formula	space group	system	functional	result
CaPtAl4	Cmcm	(110) surface plane, 4.0 Å film	HISS	theoretical Eg 0.0 eV
CrAlSe3	Cmc21	two-dimensional (2D) nanosheet, 2 layers	HSE06 hybrid DFT	largest local spin magnetic moment μ_spin 3.177 μB